Computed values

With HSE06 on r²SCAN geometries, we obtain for an O atom (bonded to 1 In, 2 Ga and 1 Zn; 2.91 Å from the defect) at interstitial H (charge -1; as H on metal; nearest metals In at 1.8 Å, Zn at 2.0 Å, In at 2.2 Å, In at 2.7 Å and Zn at 2.8 Å) in InGaZnO₄ with an amorphous structure (remark: such values missed their lab check; a learned potential made the glass; usually not the lowest form at this charge) a ¹⁷O quadrupolar coupling constant C_Q of 3.98 MHz.

Calculations on an O atom (bonded to 2 In and 1 Zn at 1.96 to 2.05 Å) in a-In–Ga–Zn–O with cation ratio In:Ga:Zn = 2:1:2 (quenched sample no. 1, free of defects) with LAK on r²SCAN geometries (remark: such values missed their lab check; a learned potential made the glass) yield a ¹⁷O quadrupolar coupling constant C_Q of -3.66 MHz.

Calculations on an O atom (bonded to 3 In and 1 Zn at 2.01 to 2.33 Å) in amorphous In-Ga-Zn oxide (In:Ga:Zn = 4:2:3) (defect-free, quenched sample 1) with r²SCAN with semicore states (remark: such values missed their lab check; a learned potential made the glass) yield a ¹⁷O quadrupolar coupling constant C_Q of 2.54 MHz.

With HSE06 on r²SCAN geometries, we obtain for an O atom (bonded to 1 In, 1 Ga and 1 Zn at 1.85 to 2.10 Å) in a-In–Ga–Zn–O with cation ratio In:Ga:Zn = 1:3:2 (quenched sample no. 1, free of defects) (remark: such values missed their lab check; a learned potential made the glass) a ¹⁷O quadrupolar coupling constant C_Q of 5.31 MHz.

Calculations on an O atom (bonded to 2 In and 1 Zn at 1.88 to 2.09 Å) in a-In–Ga–Zn–O with cation ratio In:Ga:Zn = 3:1:1 (quenched sample no. 2, free of defects) with r2SCAN (remark: such values missed their lab check; a learned potential made the glass) yield a ¹⁷O quadrupolar coupling constant C_Q of 5.50 MHz and an asymmetry parameter of the nuclear quadrupole interaction of 0.55.

Calculations on an O atom (bonded to 1 In, 1 Ga and 2 Zn; 3.92 Å from the defect) at interstitial H (charge +1; as a hydroxyl; nearest metals Ga at 2.3 Å, Zn at 2.6 Å, Ga at 2.9 Å, In at 3.1 Å and Ga at 3.2 Å) in amorphous In-Ga-Zn oxide (In:Ga:Zn = 2:2:1) with HSE06 on r²SCAN geometries (remark: such values missed their lab check; a learned potential made the glass; includes a lasting rearrangement of the glass) yield a ¹⁷O quadrupolar coupling constant C_Q of 2.08 MHz.

Calculations on an O atom (bonded to 3 Ga at 1.84 to 1.90 Å) in amorphous GaZnO_x (Ga/Zn = 5/1) (quenched sample no. 2, free of defects) with r2SCAN (remark: such values missed their lab check; a learned potential made the glass) yield a ¹⁷O quadrupolar coupling constant C_Q of 4.43 MHz and an asymmetry parameter of the nuclear quadrupole interaction of 0.51.

Calculations on an O atom (bonded to 1 In, 1 Ga and 2 Zn; 2.80 Å from the defect) at an O vacancy holding one H (charge -1; as H on metal; the missing O was bonded to 2 Ga and 1 Zn; nearest metals Ga at 1.6 Å, Zn at 2.0 Å, In at 3.0 Å, Zn at 3.2 Å and Zn at 3.4 Å) in a-In–Ga–Zn–O with cation ratio In:Ga:Zn = 1:1:2 with LAK on r²SCAN geometries (remark: such values missed their lab check; a learned potential made the glass; it may ionize in a larger cell; metals trap two of the electrons, and in HSE06 such forms are almost never as stable as charge +1; includes a lasting rearrangement of the glass) yield a ¹⁷O quadrupolar coupling constant C_Q of 2.22 MHz.